DFT results

Ag2TeS (Cmc21), (100) surface, 8.9 Å film; SG4 (remark: doubtful: it includes the strain energy of another functional's geometry); surface energy 0.2 J/m2
TaNbW4 (P-3m1), (10-10) face, 11.7-Å-thick slab; GGA-PBEsol; surface energy 3.7 J/m2
MoPt4 (I4/mmm), (110) surface, 7.7 Å film; LDA (VWN) (remark: doubtful: it includes the strain energy of another functional's geometry); surface energy 2.7 J/m2
RaBe2P2 (I4/mmm), (100) surface, 7.5 Å film; GGA-PBEsol; surface energy 0.8 J/m2